First-principles data

r²SCAN+rVV10 run on RuMo2Te4 (P-1) finished: C24 = -1.8 GPa, C25 = 2.8 GPa, C26 = -5.8 GPa, C34 = -0.3 GPa, C35 = -11.8 GPa, C36 = 1.7 GPa
DFT-r2SCAN run on Au4SnP10 (R3m) finished: mean net atomic charge of Au from Bader analysis = -0.20 e, mean net atomic charge of Sn from Bader analysis = 0.96 e, mean net atomic charge of P from Bader analysis = -0.01 e
DFT-r2SCAN run on Sc5Zr4Ag (#123) finished: silver electric field gradient (Vzz) = -4.86 ×10²¹ V/m², asymmetry parameter of the electric field gradient at Ag = 0.00
r²SCAN+U+rVV10 run on NaTl2TiCl6 (#2) finished: band center ε_3p − E_VBM of occupied Cl states = -3.05 eV
r²SCAN+U run on CsCrAs2O7 (#14) finished: electron DOS mass mde = 5.2 mₑ, NC (300 K) = 3e+20 cm^-3, ΔE to next CB (same spin) = 0.00 eV, hole mass = 9.2 mₑ, mdh* = 6.1 mₑ, valence-band effective DOS at 300 K = 3.8e+20 cm^-3
DFT-r2SCAN run on V2Co3Ir3 (#47) finished: volume dependence of the magnetic moment, ∂ln m/∂ln V = 4.63, bulk modulus B = 242 GPa
DFT-r2SCAN run on YMg2GeN (#123) finished: unsigned quadrupole coupling constant (QCC) of N = 1.76 MHz, position of the highest-frequency peak in the nitrogen NQR spectrum = 1.32 MHz
DFT-r2SCAN run on Sm3SbO3 (#12) finished: O 2p orbital occupancy per atom = 4.9, band center ε_2p − E_VBM of occupied O states = -5.16 eV
DFT-r2SCAN run on Sc4CuAu2Zn (#166) finished: real permittivity ε′ at 633 nm = -1.1, imaginary relative permittivity (2nk) at 633 nm = 7.8
DFT-r2SCAN run on CaZn3Al2 (P6/mmm) finished: minimum zinc–aluminum bond distance d_min = 2.60 Å, minimum calcium–aluminum bond distance d_min = 3.15 Å
DFT-r2SCAN run on Zr3CuZn8 (#160) finished: shortest Zn–Zn bond length = 2.54 Å, minimum zirconium–zinc bond distance d_min = 2.94 Å, minimum copper–zinc bond distance d_min = 2.95 Å
DFT-r2SCAN run on LaCu2Sn (#59), 119Sn Mössbauer effect finished: Sn Mössbauer shift δ (w.r.t. CaSnO3 or SnO2) = 1.61 mm/s, ΔEQ(Sn) = -0.21 mm/s, tin electric field gradient (Vzz) = 2.53 ×10²¹ V/m², asymmetry parameter of the electric field gradient at Sn = 0.34